DFT results

Cu (Fm-3m), Cu-site Ag impurity at the edge dislocation (b = 1/2⟨110⟩), b = 1/2⟨110⟩, ξ ∥ ⟨112⟩, (111) glide plane, defect repeated periodically every 8.7 Å along the line / RPBE on PBEsol geometries (remark: the same calculation in r2SCAN missed its lab check) / segregation energy to the dislocation, sign chosen so that positive means attraction 0.24 eV
OH-terminated amorphous InGaZnO4 (6.9 OH nm⁻²), surface O atom (bonded to 2 Zn, and to B of the adsorbate; accepting an H bond from O; 1.2 Å below the adsorbate-free surface's top heavy atom) beside intact adsorbed BCl3, at a coverage of 0.86/nm² / r²SCAN on r²SCAN+rVV10 geometries (remark: one small patch, and a learned potential made the glass; the surface is metastable, as it has a lower form; a bond of the surface opens) / initial-state Bader charge of O (no core hole) -1.48 e / Q_Bader of O (final state, incl. core-hole charge) -0.89 e
interstitial N2 molecule in a-InGaZnO of composition In:Ga:Zn = 4:1:1, vs. gas-phase N2, Fermi level set to the CB edge, site by a void, relaxed structure for q = 0: N2 molecule, r(N–In) = 2.41 Å at one end, no N–metal bond at the other / HSE06 (relaxed in HSE06) (remark: a learned potential made the glass; not checked against measurements; without dispersion; one site in one model) / E^f (q = 0) 1.06 eV
yttrium-doped Hf0.5Zr0.5O2 in the polar Pca2_1 phase, Y on 6.25% of cation sites with compensating V_O on 1.56% of O sites, (111) film, biaxial strain ε = -2%, one quasi-random cation arrangement in a Hf15Zr15Y2O63 cell / r²SCAN+rVV10 (remark: not checked against measurements) / unit-cell parameter a 5.210 Å / b-axis length 5.024 Å / c 5.070 Å
Mo (Im-3m), surface step with line direction [1-10] on the (110) plane, unreconstructed, monatomic height / PBEsol (remark: not checked against measurements; not resolved from the numerical error) / inverse-square step repulsion constant A (A/w² contribution to the step energy per length at separation w) -312 meV Å
SiO2(101) surface in the α-cristobalite phase with a silanol number of 4.9 OH/nm² (single silanols), etch step (*O)3Si(CH3) + HF(g) + H2O(g) → (*O)2SiF(CH3) + *OH + H2O(g) (HF breaking the Si-O back bond, with H2O as the proton's relay), lateral cell size: 1.63 nm² / HSE06-D3(BJ)//r²SCAN+rVV10 (remark: r2SCAN+rVV10 missed its lab check on barriers) / barrier height ΔE‡ above the adsorbed pre-reaction complex 1.70 eV / transition-state energy relative to the separated reactants 0.37 eV / backward barrier from a reaction intermediate 0.09 eV
a-InGaZnO (In:Ga:Zn = 2:1:3), Zn atom (bonded to 4 O at 1.94 to 2.01 Å), non-defective cell, melt-quench realization 2 / LAK on r²SCAN geometries (remark: such values missed their lab check; a learned potential made the glass; the sign means little, as η is near 1) / C_Q (e²qQ/h) of ⁶⁷Zn 11.6 MHz
AlCl2F adsorbate on the Al/Ni-terminated NiAl(110) facet / rev-vdW-DF2 / change in zero-point vibrational energy (ZPVE) upon adsorption 0.01 eV / total net Bader charge summed over the adsorbate atoms -0.35 e / ΔΦ (after minus before adsorption) at one adsorbate per 0.94 nm² 0.58 eV / maximum harmonic vibrational wavenumber of the adsorbate 549 1/cm